PBEsol on HSE06 geometries gives As on Ga's site in β-Ga2O3 in C2/m (charge +1, spin 1/2, on the Ga site with 4 O at a mean 1.84 Å, about Cs symmetry, nucleus: Ga with 6 O at 1.91 to 2.10 Å, 3.52 Å from the atom with the most spin, mean of 2 alike) (remark: this charge is never the stable one; the isotropic part lacks core polarization) an A_iso(⁶⁹Ga) of 47.7 MHz and a b(⁶⁹Ga) (axial hf term, A∥ = a + 2b) of 2.40 MHz.
DD-PBE0 on HSE06 geometries gives the Zn-Zn pair (Zn_Ga–Zn_Ga) in wurtzite GaN (charge -1, spin 1/2, about Cs symmetry, nucleus: Ga with 4 N at 1.93 to 1.96 Å, 4.91 Å from the atom with the most spin, mean of 2 alike) (remark: the isotropic part lacks core polarization) an A_iso(⁶⁹Ga) of -12.7 MHz and a b(⁶⁹Ga) (axial hf term, A∥ = a + 2b) of 2.87 MHz.
HSE06 gives the H-As pair (H_i–As_Ga) in zincblende GaAs in F-43m (charge 0, spin 1/2, about C3v symmetry, nucleus: Ga with 4 As at 2.44 to 2.46 Å and 1 H at 2.62 Å, 2.46 Å from the atom with the most spin, mean of 3 alike) (remark: this charge is never the stable one; the isotropic part lacks core polarization) an A_iso(⁶⁹Ga) of -25.6 MHz and a b(⁶⁹Ga) (axial hf term, A∥ = a + 2b) of -0.47 MHz.
HSE06 predicts that N on O's site next to N on O's site in InGaZnO4 in P2/m (Ga and Zn ordered in rows, charge +1, spin 1/2, on the O site with 2 Ga and 2 Zn at a mean 1.99 Å and the O site with 2 Ga and 2 Zn at a mean 1.99 Å, about C2h symmetry, nucleus: Ga with 5 O at 1.88 to 2.16 Å, 3.55 Å from the atom with the most spin, mean of 4 alike) (remark: the isotropic part lacks core polarization) has an A_iso(⁶⁹Ga) of -2.99 MHz and a b(⁶⁹Ga) (axial hf term, A∥ = a + 2b) of 0.33 MHz.